| Formula | System | Functional | Remark | Result |
|---|---|---|---|---|
| (101) surface of α-cristobalite SiO2 with a single-silanol density of 4.9 nm⁻² | etch step (*CH2)SiF2(CH3) + HCl(g) → *CH3 + SiClF2(CH3)(g) (HCl breaking the last Si-C back bond), 1.63 nm² supercell | r2SCAN+rVV10 | - | zero-point energy correction to the barrier relative to the adsorbed reactant 0.02 eV; vibrational zero-point correction to the saddle-point energy relative to the infinitely separated reactants 0.08 eV; ΔE_ZPE of adsorption into the pre-reaction state 0.06 eV; zero-point correction ΔE_ZPE to the energy of reaction from isolated reactants to isolated products 0.10 eV |
| H-covered Si(001)-2×1, calculated in a cell of four dimers | reaction H* + H* → H2(g) (recombinative desorption) at neighbouring atoms of two dimers in one row (Si-H and Si-H), surface cell area 1.18 nm² | r2SCAN+rVV10 | - | zero-point vibrational energy correction to the barrier height -0.10 eV; ZPE(separated products) − ZPE(initial state) -0.16 eV |
| Si0.5Ge0.5(100)-(2×1), with one Cl on each dimer atom | etch step (*Ge)SiCl3 → *GeCl + SiCl2(g) (SiCl2 leaving; once the site has reacted with 2 Cl2), at the Si that starts bonded to Cl at 2.07, Cl at 2.07, Cl at 2.08, Cl at 2.69 and Ge at 2.55 Å, whose 2.07 Å bond breaks, whose 2.55 Å bond breaks, 1.22 nm² cell | r2SCAN+rVV10 | includes the strain of a crowded layer; one random arrangement of the alloy | zero-point correction to the activation barrier -0.03 eV |